Computed values

## the gas-phase reaction CuCp(PH3) → CuCp + PH3
ωB97M-V//PBE0-D3(BJ) results
remark: this method missed its lab check
Gibbs energy of reaction at 700 K and 1 bar: 60 kJ/mol

## the gas-phase reaction Mo(CO)5(NMe3) → Mo(CO)5 + NMe3
ωB97M-V//PBE0-D3(BJ) results
remark: this method missed its lab check
Gibbs energy of reaction at 700 K and 1 bar: 9 kJ/mol

## gas-phase reaction Rh(Me-amd)(C2H4)2 → Rh(Me-amd)(C2H4) + C2H4, Me-amd: N,N'-dimethylacetamidinato
ωB97M-V//PBE0-D3(BJ) results
remark: not checked against measurements
Gibbs energy of reaction at 700 K and 1 bar: 27 kJ/mol